| crystal | space group | case | theory | remark | result |
|---|---|---|---|---|---|
| Ba4TiSb4 | P42/nmc | interstitial Ba | r2SCAN+rVV10 with HSE06 band edges | further charges may be stable | (+2/+1) CTL above the VBM 0.47 eV; (+2/+1) CTL below the CBM 0.62 eV |
| NiAs-type niobium monosulfide | P63/mmc, No. 194 | (10-11) surface, a half layer of Nb termination above S | r²SCAN | - | E_surf 1.0 J m-2 |